First-principles data

[HSE06 on r2SCAN geometries] amorphous InGaZnO₄, O atom (neighbours Ga at 1.86 Å (which has 3 O), Zn at 1.93 Å (4 O), In at 2.07 Å (6 O); 3.41 Å from the defect) at an O vacancy holding one H (charge 0; as H on metal; the missing O was bonded to 1 In, 1 Ga and 1 Zn; nearest metals Ga at 1.9 Å, Zn at 1.9 Å, In at 2.5 Å, Ga at 2.6 Å and In at 2.9 Å) (remark: a learned potential made the glass; it may ionize in a larger cell; this form is never the stable one in HSE06): Ns↑ − Ns↓ in the atom's PAW sphere = 0.004 electrons, p contribution to the atom's net spin in its projector augmented-wave (PAW) sphere = 0.063 electrons
[LAK on r2SCAN geometries] amorphous In-Ga oxide (In:Ga = 1:2), In atom (neighbours O at 2.10, 2.14, 2.16, 2.43 and 2.44 Å; nearest metal Ga at 2.90 Å; 3.36 Å from the defect) with the most spin in its sphere at an O vacancy holding one H (charge 0; as H on metal; the missing O was bonded to 1 In and 2 Ga; nearest metals Ga at 1.7 Å, Ga at 1.9 Å, Ga at 3.0 Å, Ga at 3.2 Å and In at 3.3 Å) (remark: a learned potential made the glass; it may ionize in a larger cell; this form is never the stable one in HSE06): Ns↑ − Ns↓ in the atom's PAW sphere = 0.090 electrons, p contribution to the atom's net spin in its projector augmented-wave (PAW) sphere = 0.049 electrons, d-orbital spin population in the atom's PAW sphere = 0.009 electrons
[r2SCAN] gallium zinc oxide (amorphous, 1 Ga per 2 Zn), Zn atom (neighbours O at 1.94, 1.96, 2.05 and 2.14 Å; nearest metal Ga at 2.89 Å; 5.11 Å from the defect) at an O vacancy with one H 2.9 Å away (charge 0; as H on metal; the missing O was bonded to 1 Ga and 3 Zn; the metals nearest to the vacant site are Zn at 1.7 Å, Zn at 1.9 Å, Ga at 3.4 Å, Zn at 3.4 Å and Ga at 3.6 Å) (remark: a learned potential made the glass; this form is never the stable one in HSE06): Ns↑ − Ns↓ in the atom's PAW sphere = 0.002 electrons, p contribution to the atom's net spin in its projector augmented-wave (PAW) sphere = 0.001 electrons, d-orbital spin population in the atom's PAW sphere = 0.000 electrons